First-principles data

Task: estimate the hybrid DFT (HSE06) result for neutral interstitial Ga in Ga₂Sc₅Si in Fmmm (cell size N_atoms = 32).
Answer: near-Fermi-level density of states (DOS, window half-width ≈ 0.4 eV) 0.603 states/eV per atom

Q: What does mBEEF give for a Cd-on-Al substitution in AlRu₂Nb in Fm3̄m (sublattice concentration 1/8)?
A: The near-Fermi-level density of states (DOS, window half-width ≈ 0.4 eV) is 0.226 states/eV per atom.

Task: estimate the DFT (r2SCAN) result for neutral interstitial N in GaY₄N₃ in P6₃/mmc (cell size N_atoms = 48).
Answer: near-Fermi-level density of states (DOS, window half-width ≈ 0.4 eV) 0.241 states/eV per atom

Task: estimate the r2SCAN+rVV10 result for a Cu-on-Ni substitution in beta1-trinickel silicide (sublattice concentration 1/24).
Answer: near-Fermi-level density of states (DOS, window half-width ≈ 0.4 eV) 0.521 states/eV per atom